the aqueous cleavage of the Si-H bond of Si(CH3)3-H (a cluster model of hydrogen-rich SiC or SiCO) by water (3 further explicit waters, in pure water, direct path with no adduct) was studied in DLPNO-CCSD(T)/CBS//B3LYP-D4 plus ωB97M-V/SMD solvation (remark: this method missed its lab check), where its Gibbs energy of the reactant complex relative to the separated reactants (25 °C) equals 22.6 kJ/mol, its Gibbs energy of the first transition state relative to the separated reactants (Si-O forms and Si-H breaks, 25 °C) equals 171.9 kJ/mol, its Gibbs energy of the intermediate relative to the separated reactants (with the bond broken and a new group on the center, 25 °C) equals 167.7 kJ/mol, its Gibbs energy of the second transition state relative to the separated reactants (H transfer, 25 °C) equals 186.5 kJ/mol and its Gibbs energy of the product complex relative to the separated reactants (25 °C) equals -57.6 kJ/mol.
the aqueous cleavage of the Si-N bond of Si(CH3)(OH)2-NHSiH3 (a cluster model of SiCN) by HF with H3PO4 (3 further explicit waters, etchant at 1 mol/L, its parts already together, associative path) was studied in r2SCAN-D4/SMD//B3LYP-D4 (remark: this method missed its lab check), where its Gibbs energy of the reactant complex relative to the separated reactants (25 °C) equals 3.7 kJ/mol, its Gibbs energy of the first transition state relative to the separated reactants (Si-F forms and H transfer, 25 °C) equals 27.2 kJ/mol, its Gibbs energy of the intermediate relative to the separated reactants (adduct, 25 °C) equals -9.1 kJ/mol, its Gibbs energy of the second transition state relative to the separated reactants (Si-N breaks, 25 °C) equals -6.3 kJ/mol and its Gibbs energy of the product complex relative to the separated reactants (25 °C) equals -60.0 kJ/mol.
Within r2SCAN-D4/SMD//B3LYP-D4, the aqueous cleavage of the Si-O bond of Si(OSiH3)2(O⁻)-OSiH3 (a cluster model of SiO2 in an alkali) by HF with H3O⁺ (3 further explicit waters, etchant at 1 mol/L, its parts already together, associative path) (remark: this method missed its lab check) is found to have a Gibbs energy of the reactant complex relative to the separated reactants (25 °C) of -69.6 kJ/mol, a Gibbs energy of the first transition state relative to the separated reactants (Si-F forms and H transfer, 25 °C) of -31.4 kJ/mol, a Gibbs energy of the first intermediate relative to the separated reactants (adduct, 25 °C) of -48.5 kJ/mol, a Gibbs energy of the second intermediate relative to the separated reactants (adduct, 25 °C) of -41.6 kJ/mol and a Gibbs energy of the product complex relative to the separated reactants (25 °C) of -65.2 kJ/mol.
Si–Ge oxidation by HO$_2$⁻(aq) in SiGe modeled as the SiH$_2$(GeH$_3$)-GeH$_3$ cluster (1 further explicit water, etchant at 1 mol/L, multistep oxidation) was studied in DLPNO-CCSD(T)/CBS//B3LYP-D4 plus ωB97M-V/SMD solvation (remark: this method missed its lab check; with so few waters the separated reactants lie too high, so the etchant seems too reactive), where its Gibbs energy of the reactant complex relative to the separated reactants (25 °C) equals 30.6 kJ/mol, its Gibbs energy of the first transition state relative to the separated reactants (Si-O forms, 25 °C) equals 36.6 kJ/mol, its Gibbs energy of the intermediate relative to the separated reactants (adduct, 25 °C) equals 1.9 kJ/mol, its Gibbs energy of the second transition state relative to the separated reactants (Ge-O forms, Si-Ge breaks and O-O breaks, 25 °C) equals 24.6 kJ/mol and its Gibbs energy of the product complex relative to the separated reactants (25 °C) equals -425.8 kJ/mol.
the aqueous oxidation of the Si-Si bond of SiH2(NH2)-SiH3 (a cluster model of silicon-rich nitride) by H2O2 (3 further explicit waters, etchant at 1 mol/L, multistep oxidation) was studied in ωB97M-V/SMD//B3LYP-D4 (remark: this method missed its lab check), where its Gibbs energy of the reactant complex relative to the separated reactants (25 °C) equals 19.4 kJ/mol, its Gibbs energy of the first intermediate relative to the separated reactants (with the bond whole, 25 °C) equals 48.9 kJ/mol, its Gibbs energy of the second transition state relative to the separated reactants (Si-O forms and Si-O breaks, 25 °C) equals 61.1 kJ/mol, its Gibbs energy of the second intermediate relative to the separated reactants (adduct, 25 °C) equals -16.1 kJ/mol and its Gibbs energy of the product complex relative to the separated reactants (25 °C) equals -545.7 kJ/mol.
Within ωB97M-V/SMD//B3LYP-D4, Si-O bond breaking by aqueous NH$_4$⁺ HF$_2$⁻ etchant in the Si(OSiH$_3$)(CH$_3$)$_2$-OSiH$_3$ cluster model of low-k carbon-doped oxide (3 further explicit waters, etchant at 1 mol/L, its parts already together, associative path) (remark: this method missed its lab check) is found to have a Gibbs energy of the reactant complex relative to the separated reactants (25 °C) of 28.8 kJ/mol, a Gibbs energy of the first transition state relative to the separated reactants (Si-F forms and H transfer, 25 °C) of 77.6 kJ/mol, a Gibbs energy of the intermediate relative to the separated reactants (adduct, 25 °C) of 65.1 kJ/mol, a Gibbs energy of the second transition state relative to the separated reactants (Si-O breaks and 2 H transfers, 25 °C) of 75.4 kJ/mol and a Gibbs energy of the product complex relative to the separated reactants (25 °C) of 32.1 kJ/mol.
Within PBE0-D3(BJ)/SMD//B3LYP-D4, aqueous H$_3$PO$_4$ cleavage of the Si-O bond of SiF$_2$-O in a SiF$_2$O(SiH$_2$O)$_3$ ring cluster for SiO$_2$ (3 further explicit waters, etchant at 1 mol/L, associative path) (remark: this method missed its lab check) is found to have a Gibbs energy of the reactant complex relative to the separated reactants (25 °C) of 20.3 kJ/mol, a Gibbs energy of the first transition state relative to the separated reactants (Si-O forms, 25 °C) of 25.9 kJ/mol, a Gibbs energy of the first intermediate relative to the separated reactants (adduct, 25 °C) of 19.2 kJ/mol, a Gibbs energy of the second intermediate relative to the separated reactants (adduct, 25 °C) of 52.0 kJ/mol, a Gibbs energy of the third transition state relative to the separated reactants (Si-O breaks, 25 °C) of 59.5 kJ/mol and a Gibbs energy of the product complex relative to the separated reactants (25 °C) of 28.6 kJ/mol.
Within r2SCAN-D4/SMD//B3LYP-D4, the water-phase oxidation of Ge-H in the germanium model cluster GeH$_2$(GeH$_3$)-H by H$_2$O$_2$ with HCl (3 further explicit waters, etchant at 1 mol/L, its parts already together, one-step oxidation) (remark: this method missed its lab check) is found to have a Gibbs energy of the reactant complex relative to the separated reactants (25 °C) of 23.5 kJ/mol, a Gibbs energy of the transition state relative to the separated reactants (Ge-O forms, H-O forms, Ge-H breaks and O-O breaks, 25 °C) of 75.7 kJ/mol and a Gibbs energy of the product complex relative to the separated reactants (25 °C) of -353.4 kJ/mol.
the aqueous cleavage of the Si-Si bond of Si(OH)3-Si(SiH3)(GeH3)2 (a cluster model of SiGe) by HF (3 further explicit waters, etchant at 1 mol/L, associative path) was studied in PBE0-D3(BJ)/SMD//B3LYP-D4 (remark: this method missed its lab check), where its Gibbs energy of the reactant complex relative to the separated reactants (25 °C) equals 9.4 kJ/mol, its Gibbs energy of the first transition state relative to the separated reactants (Si-F forms and H transfer, 25 °C) equals 54.9 kJ/mol, its Gibbs energy of the first intermediate relative to the separated reactants (adduct, 25 °C) equals 39.0 kJ/mol, its Gibbs energy of the second transition state relative to the separated reactants (Si-Si breaks, 25 °C) equals 53.9 kJ/mol, its Gibbs energy of the second intermediate relative to the separated reactants (with the bond broken and a new group on the center, 25 °C) equals 35.9 kJ/mol and its Gibbs energy of the product complex relative to the separated reactants (25 °C) equals -80.5 kJ/mol.
Within ωB97M-V/SMD//B3LYP-D4, H$_3$O⁺-assisted cleavage of the Si–O bond by HF in water for the Si(OSiH$_3$)(OH)$_2$-OH cluster model of SiO$_2$ (3 further explicit waters, etchant at 1 mol/L, its parts already together, associative path) (remark: this method missed its lab check) is found to have a Gibbs energy of the reactant complex relative to the separated reactants (25 °C) of 23.5 kJ/mol.
the aqueous cleavage of the Si-Si bond of Si(OH)3-SiH(SiH3)2 (a cluster model of silicon) by water (3 further explicit waters, in pure water, associative path) was studied in LC-ωPBE-D3(BJ)/SMD//B3LYP-D4 (remark: this method missed its lab check), where its Gibbs energy of the reactant complex relative to the separated reactants (25 °C) equals 10.6 kJ/mol, its Gibbs energy of the first intermediate relative to the separated reactants (adduct, 25 °C) equals 52.4 kJ/mol, its Gibbs energy of the second transition state relative to the separated reactants (Si-Si breaks and H transfer, 25 °C) equals 98.4 kJ/mol, its Gibbs energy of the second intermediate relative to the separated reactants (with the bond broken and a new group on the center, 25 °C) equals 63.4 kJ/mol and its Gibbs energy of the product complex relative to the separated reactants (25 °C) equals -71.8 kJ/mol.
Within ωB97M-V/SMD//B3LYP-D4, the aqueous cleavage of the Si-O bond of Si(CH=CH2)(CH3)2-OSiH3 (a cluster model of a silylated oxide or low-k film) by F⁻ (3 further explicit waters, etchant at 1 mol/L, associative path) (remark: this method missed its lab check) is found to have a Gibbs energy of the reactant complex relative to the separated reactants (25 °C) of 35.1 kJ/mol, a Gibbs energy of the first transition state relative to the separated reactants (Si-F forms, 25 °C) of 82.8 kJ/mol, a Gibbs energy of the intermediate relative to the separated reactants (adduct, 25 °C) of 68.2 kJ/mol, a Gibbs energy of the second transition state relative to the separated reactants (Si-O breaks, 25 °C) of 73.6 kJ/mol and a Gibbs energy of the product complex relative to the separated reactants (25 °C) of 55.5 kJ/mol.
the aqueous cleavage of the Ta-O bond of TaO(OH)2-OTaO(OH)2 (a cluster model of Ta2O5) by F⁻ (6 further explicit waters, etchant at 1 mol/L, a path on which the metal first binds the new group) was studied in ωB97M-V/C-PCM//B3LYP-D4 (remark: this method missed its lab check; includes the metal's uptake of water; the metal may hold too few waters; forms with a further bridge, which can be much lower, were left out), where its Gibbs energy of the reactant complex relative to the separated reactants (25 °C) equals -158.5 kJ/mol, its Gibbs energy of the first transition state relative to the separated reactants (Ta-F forms, 25 °C) equals -138.7 kJ/mol, its Gibbs energy of the first intermediate relative to the separated reactants (with the bond whole and a new group other than water on the metal, 25 °C) equals -196.5 kJ/mol, its Gibbs energy of the second transition state relative to the separated reactants (H transfer, 25 °C) equals -150.4 kJ/mol, its Gibbs energy of the second intermediate relative to the separated reactants (with the bond whole and a new group other than water on the metal, 25 °C) equals -174.0 kJ/mol and its Gibbs energy of the third transition state relative to the separated reactants (Ta-O breaks, 25 °C) equals -129.2 kJ/mol.
Within LC-ωPBE-D3(BJ)/SMD//B3LYP-D4, NH$_3$-promoted hydrolytic Si-H bond rupture in the SiH(GeH$_3$)$_2$-H cluster of SiGe in water (3 further explicit waters, etchant at 1 mol/L, associative path) (remark: this method missed its lab check) is found to have a Gibbs energy of the reactant complex relative to the separated reactants (25 °C) of 27.0 kJ/mol, a Gibbs energy of the first transition state relative to the separated reactants (Si-O forms and H transfer, 25 °C) of 78.8 kJ/mol, a Gibbs energy of the first intermediate relative to the separated reactants (adduct, 25 °C) of 70.5 kJ/mol, a Gibbs energy of the second intermediate relative to the separated reactants (with the bond broken and a new group on the center, 25 °C) of 101.4 kJ/mol and a Gibbs energy of the product complex relative to the separated reactants (25 °C) of -30.1 kJ/mol.
Ta–O bond cleavage in TaO(OH)$_2$-OTaO(OH)$_2$ (a cluster model of Ta$_2$O$_5$) by HF in aqueous solution (3 further explicit waters, etchant at 1 mol/L, a path on which the metal first binds the new group) was studied in ωB97M-V/SMD//B3LYP-D4 (remark: this method missed its lab check; includes the metal's uptake of water; the metal may hold too few waters; forms with a further bridge, which can be much lower, were left out), where its Gibbs energy of the reactant complex relative to the separated reactants (25 °C) equals -72.7 kJ/mol, its Gibbs energy of the first transition state relative to the separated reactants (Ta-F forms, 25 °C) equals -52.8 kJ/mol, its Gibbs energy of the second transition state relative to the separated reactants (H transfer, 25 °C) equals -58.0 kJ/mol and its Gibbs energy of the third transition state relative to the separated reactants (Ta-O breaks and H transfer, 25 °C) equals -69.5 kJ/mol.
Within r2SCAN-D4/SMD//B3LYP-D4, the aqueous reaction between the OH⁻ anion and Si(OH)$_3$-F that breaks the Si–F bond (1 further explicit water, etchant at 1 mol/L, associative path) (remark: this method missed its lab check; with so few waters the separated reactants lie too high, so the etchant seems too reactive) is found to have a Gibbs energy of the reactant complex relative to the separated reactants (25 °C) of -44.3 kJ/mol, a Gibbs energy of the first transition state relative to the separated reactants (Si-O forms and H transfer, 25 °C) of -0.4 kJ/mol, a Gibbs energy of the intermediate relative to the separated reactants (adduct, 25 °C) of -47.7 kJ/mol, a Gibbs energy of the second transition state relative to the separated reactants (Si-F breaks, 25 °C) of -36.7 kJ/mol and a Gibbs energy of the product complex relative to the separated reactants (25 °C) of -57.9 kJ/mol.
Within ωB97M-V/SMD//B3LYP-D4, the oxidative attack of aqueous H$_2$O$_2$, accompanied by the F⁻ ion, on the Si–Ge bond of the SiGe model cluster SiH$_3$-GeH$_3$ (3 further explicit waters, etchant at 1 mol/L, its parts already together, multistep oxidation) (remark: this method missed its lab check) is found to have a Gibbs energy of the reactant complex relative to the separated reactants (25 °C) of 24.3 kJ/mol, a Gibbs energy of the first transition state relative to the separated reactants (Si-O forms and 2 H transfers, 25 °C) of 76.2 kJ/mol, a Gibbs energy of the intermediate relative to the separated reactants (adduct, 25 °C) of 70.4 kJ/mol, a Gibbs energy of the second transition state relative to the separated reactants (Ge-O forms, Si-Ge breaks, O-O breaks and H transfer, 25 °C) of 103.0 kJ/mol and a Gibbs energy of the product complex relative to the separated reactants (25 °C) of -401.3 kJ/mol.
Within LC-ωPBE-D3(BJ)/SMD//B3LYP-D4, acid hydrolysis of the Ge–H bond in GeH$_3$-H by aqueous H$_3$O⁺ (3 further explicit waters, etchant at 1 mol/L, direct path with no adduct) (remark: this method missed its lab check) is found to have a Gibbs energy of the reactant complex relative to the separated reactants (25 °C) of 31.1 kJ/mol, a Gibbs energy of the transition state relative to the separated reactants (Ge-O forms, Ge-H breaks and 2 H transfers, 25 °C) of 150.4 kJ/mol and a Gibbs energy of the product complex relative to the separated reactants (25 °C) of 29.7 kJ/mol.
Within ωB97M-V/SMD//B3LYP-D4, the cleavage of the Si–N bond of the silicon nitride cluster model SiF$_3$-N(SiH$_3$)$_2$ by HF in aqueous solution (1 further explicit water, etchant at 1 mol/L, associative path) (remark: this method missed its lab check) is found to have a Gibbs energy of the reactant complex relative to the separated reactants (25 °C) of 26.7 kJ/mol, a Gibbs energy of the first transition state relative to the separated reactants (Si-F forms and H transfer, 25 °C) of 35.7 kJ/mol, a Gibbs energy of the first intermediate relative to the separated reactants (adduct, 25 °C) of 28.3 kJ/mol, a Gibbs energy of the second transition state relative to the separated reactants (H transfer, 25 °C) of 59.8 kJ/mol, a Gibbs energy of the second intermediate relative to the separated reactants (adduct, 25 °C) of -4.4 kJ/mol and a Gibbs energy of the third transition state relative to the separated reactants (Si-O forms, 25 °C) of 7.4 kJ/mol.
aqueous Si-O scission with H$_2$F$_3$⁻ as the etching species (Si(OSiH$_3$)$_2$(OH)-OH cluster for SiO$_2$) (3 further explicit waters, etchant at 1 mol/L, associative path) was studied in LC-ωPBE-D3(BJ)/SMD//B3LYP-D4 (remark: this method missed its lab check), where its Gibbs energy of the reactant complex relative to the separated reactants (25 °C) equals 18.0 kJ/mol, its Gibbs energy of the first transition state relative to the separated reactants (Si-F forms and H transfer, 25 °C) equals 57.4 kJ/mol, its Gibbs energy of the intermediate relative to the separated reactants (adduct, 25 °C) equals 31.6 kJ/mol, its Gibbs energy of the second transition state relative to the separated reactants (Si-O breaks, 25 °C) equals 38.7 kJ/mol and its Gibbs energy of the product complex relative to the separated reactants (25 °C) equals 13.4 kJ/mol.
the aqueous cleavage of the Ge-O bond of GeH(GeH3)2-OH (a cluster model of germanium) by water (3 further explicit waters, in pure water, associative path) was studied in ωB97M-V/SMD//B3LYP-D4 (remark: this method missed its lab check), where its Gibbs energy of the reactant complex relative to the separated reactants (25 °C) equals 12.8 kJ/mol, its Gibbs energy of the intermediate relative to the separated reactants (adduct, 25 °C) equals 101.5 kJ/mol and its Gibbs energy of the product complex relative to the separated reactants (25 °C) equals 11.4 kJ/mol.
the aqueous cleavage of the Si-O bond of Si(OH)3-OH by water (helped by HF) (3 further explicit waters, etchant at 1 mol/L, associative path) was studied in r2SCAN-D4/SMD//B3LYP-D4 (remark: this method missed its lab check), where its Gibbs energy of the reactant complex relative to the separated reactants (25 °C) equals 12.4 kJ/mol, its Gibbs energy of the first transition state relative to the separated reactants (Si-O forms, 25 °C) equals 61.8 kJ/mol, its Gibbs energy of the first intermediate relative to the separated reactants (adduct, 25 °C) equals 57.0 kJ/mol, its Gibbs energy of the second intermediate relative to the separated reactants (adduct, 25 °C) equals 71.3 kJ/mol, its Gibbs energy of the third intermediate relative to the separated reactants (adduct, 25 °C) equals 56.8 kJ/mol and its Gibbs energy of the product complex relative to the separated reactants (25 °C) equals 14.1 kJ/mol.
Within r2SCAN-D4/SMD//B3LYP-D4, the aqueous cleavage of the Si-Si bond of Si(OH)$_3$-Si(OH)$_3$ (a cluster model of silicon) by F⁻ (3 further explicit waters, etchant at 1 mol/L, associative path) (remark: this method missed its lab check) is found to have a Gibbs energy of the reactant complex relative to the separated reactants (25 °C) of -12.0 kJ/mol, a Gibbs energy of the first transition state relative to the separated reactants (Si-F forms, 25 °C) of 21.3 kJ/mol, a Gibbs energy of the first intermediate relative to the separated reactants (adduct, 25 °C) of 14.0 kJ/mol, a Gibbs energy of the second transition state relative to the separated reactants (Si-Si breaks, 25 °C) of 65.0 kJ/mol, a Gibbs energy of the second intermediate relative to the separated reactants (with the bond broken and a new group on the center, 25 °C) of 35.1 kJ/mol and a Gibbs energy of the product complex relative to the separated reactants (25 °C) of -129.3 kJ/mol.
Within PBE0-D3(BJ)/SMD//B3LYP-D4, the cleavage of the Si–O bond by aqueous F⁻ in the Si(OH)$_3$-OSi(OH)$_2$F cluster model of SiO$_2$ (3 further explicit waters, etchant at 1 mol/L, associative path) (remark: this method missed its lab check) is found to have a Gibbs energy of the reactant complex relative to the separated reactants (25 °C) of -14.0 kJ/mol, a Gibbs energy of the first transition state relative to the separated reactants (Si-F forms, 25 °C) of 30.1 kJ/mol, a Gibbs energy of the intermediate relative to the separated reactants (adduct, 25 °C) of 6.9 kJ/mol, a Gibbs energy of the second transition state relative to the separated reactants (Si-O breaks, 25 °C) of 41.4 kJ/mol and a Gibbs energy of the product complex relative to the separated reactants (25 °C) of 12.2 kJ/mol.
Within LC-ωPBE-D3(BJ)/SMD//B3LYP-D4, the aqueous cleavage of the Ge-O bond of Ge(OH)3-OGe(OH)3 (a cluster model of GeO2) by HF (no further explicit waters, etchant at 1 mol/L, associative path) (remark: this method missed its lab check) is found to have a Gibbs energy of the reactant complex relative to the separated reactants (25 °C) of 0.8 kJ/mol, a Gibbs energy of the first transition state relative to the separated reactants (Ge-F forms and H transfer, 25 °C) of 56.4 kJ/mol, a Gibbs energy of the intermediate relative to the separated reactants (adduct, 25 °C) of -6.2 kJ/mol, a Gibbs energy of the second transition state relative to the separated reactants (Ge-O breaks and H transfer, 25 °C) of 64.6 kJ/mol and a Gibbs energy of the product complex relative to the separated reactants (25 °C) of -0.7 kJ/mol.
the Si-O bond-breaking step in wet etching of Sn silicate by aqueous H$_3$PO$_4$ (cluster model Si(OH)$_3$-OSn(OH)$_3$) (3 further explicit waters, etchant at 1 mol/L, associative path) was studied in LC-ωPBE-D3(BJ)/SMD//B3LYP-D4 (remark: this method missed its lab check; includes the metal's uptake of water; the metal may hold too few waters; forms with a further bridge, which can be much lower, were left out), where its Gibbs energy of the reactant complex relative to the separated reactants (25 °C) equals -46.5 kJ/mol, its Gibbs energy of the first intermediate relative to the separated reactants (adduct, 25 °C) equals -18.4 kJ/mol and its Gibbs energy of the third intermediate relative to the separated reactants (adduct, 25 °C) equals -5.5 kJ/mol.
Within ωB97M-V/SMD//B3LYP-D4, Si-Si bond cleavage in SiH$_2$F-SiH$_3$ (a cluster model of silicon) by NH$_2$O⁻ in aqueous solution (3 further explicit waters, etchant at 1 mol/L, associative path) (remark: this method missed its lab check) is found to have a Gibbs energy of the reactant complex relative to the separated reactants (25 °C) of 21.5 kJ/mol, a Gibbs energy of the first intermediate relative to the separated reactants (adduct, 25 °C) of -25.9 kJ/mol, a Gibbs energy of the second transition state relative to the separated reactants (Si-O forms, 25 °C) of 10.7 kJ/mol, a Gibbs energy of the second intermediate relative to the separated reactants (adduct, 25 °C) of 0.6 kJ/mol, a Gibbs energy of the third transition state relative to the separated reactants (Si-Si breaks, 25 °C) of 8.7 kJ/mol and a Gibbs energy of the third intermediate relative to the separated reactants (with the bond broken and a new group on the center, 25 °C) of -32.8 kJ/mol.
Within r2SCAN-D4/SMD//B3LYP-D4, Zr–O bond cleavage in Zr(OH)$_3$-OZr(OH)$_3$ (a cluster model of ZrO$_2$) by H$_3$PO$_4$ in aqueous solution (2 further explicit waters, etchant at 1 mol/L, a path on which the metal first binds the new group) (remark: this method missed its lab check; includes the metal's uptake of water; the metal may hold too few waters; forms with a further bridge, which can be much lower, were left out) is found to have a Gibbs energy of the reactant complex relative to the separated reactants (25 °C) of -76.9 kJ/mol, a Gibbs energy of the first transition state relative to the separated reactants (Zr-O forms, 25 °C) of -69.3 kJ/mol, a Gibbs energy of the first intermediate relative to the separated reactants (with the bond whole and a new group other than water on the metal, 25 °C) of -105.3 kJ/mol, a Gibbs energy of the second transition state relative to the separated reactants (H transfer, 25 °C) of -94.4 kJ/mol, a Gibbs energy of the second intermediate relative to the separated reactants (with the bond whole and a new group other than water on the metal, 25 °C) of -112.4 kJ/mol and a Gibbs energy of the third transition state relative to the separated reactants (Zr-O forms, 25 °C) of -111.6 kJ/mol.
Within r2SCAN-D4/SMD//B3LYP-D4, the aqueous reaction SiF$_3$-N(SiH$_3$)$_2$ + HF$_2$⁻ (Si–N scission, SiN_x cluster model) (2 further explicit waters, etchant at 1 mol/L, associative path) (remark: this method missed its lab check) is found to have a Gibbs energy of the reactant complex relative to the separated reactants (25 °C) of 19.2 kJ/mol, a Gibbs energy of the first transition state relative to the separated reactants (Si-F forms and H transfer, 25 °C) of 20.9 kJ/mol, a Gibbs energy of the first intermediate relative to the separated reactants (adduct, 25 °C) of -21.5 kJ/mol, a Gibbs energy of the second transition state relative to the separated reactants (Si-F forms and H transfer, 25 °C) of -3.0 kJ/mol, a Gibbs energy of the second intermediate relative to the separated reactants (adduct, 25 °C) of -8.4 kJ/mol and a Gibbs energy of the third transition state relative to the separated reactants (2 H transfers, 25 °C) of 11.6 kJ/mol.
Within DLPNO-CCSD(T)/CBS//B3LYP-D4 plus ωB97M-V/SMD solvation, the aqueous oxidation of the Si-H bond of SiH(CH3)2-H (a cluster model of hydrogen-rich SiC or SiCO) by H2O2 (3 further explicit waters, etchant at 1 mol/L, one-step oxidation) (remark: this method missed its lab check) is found to have a Gibbs energy of the reactant complex relative to the separated reactants (25 °C) of 29.5 kJ/mol, a Gibbs energy of the transition state relative to the separated reactants (Si-O forms, H-O forms, Si-H breaks and O-O breaks, 25 °C) of 152.3 kJ/mol and a Gibbs energy of the product complex relative to the separated reactants (25 °C) of -419.5 kJ/mol.
the aqueous cleavage of the Si-Si bond of Si(OH)3-SiH2CH3 (a cluster model of carbon-doped silicon) by F⁻ (3 further explicit waters, etchant at 1 mol/L, associative path) was studied in LC-ωPBE-D3(BJ)/SMD//B3LYP-D4 (remark: this method missed its lab check), where its Gibbs energy of the reactant complex relative to the separated reactants (25 °C) equals 20.7 kJ/mol, its Gibbs energy of the first transition state relative to the separated reactants (Si-F forms, 25 °C) equals 48.4 kJ/mol, its Gibbs energy of the first intermediate relative to the separated reactants (adduct, 25 °C) equals 44.3 kJ/mol, its Gibbs energy of the second transition state relative to the separated reactants (Si-Si breaks, 25 °C) equals 99.3 kJ/mol, its Gibbs energy of the second intermediate relative to the separated reactants (with the bond broken and a new group on the center, 25 °C) equals 72.3 kJ/mol and its Gibbs energy of the product complex relative to the separated reactants (25 °C) equals -71.3 kJ/mol.